NbPt8 (space group I4/mmm)
functional: DFT (PBEsol)
N(E) within ~0.2 eV of EF: 0.875 states/eV per atom

β-Cr2N (space group P-31m), at 8 GPa
functional: DFT (PBEsol)
N(E) within ~0.2 eV of EF: 1.009 states/eV per atom

hafnium magnesium titanium antimonide (HfMgTi₂Sb₂) (space group I4mm)
functional: vdW-DF-C09
remark: doubtful: the average over energy may be far from the value at the Fermi level itself, and can even change the other way
N(E) within ~0.2 eV of EF: 0.905 states/eV per atom

Rh2CoNiAl4 (space group P4mm)
functional: HSE12
N(E) within ~0.2 eV of EF: 0.145 states/eV per atom
spin polarization near EF: -9.61 %
highest spin moment of any atom: 1.489 Bohr magnetons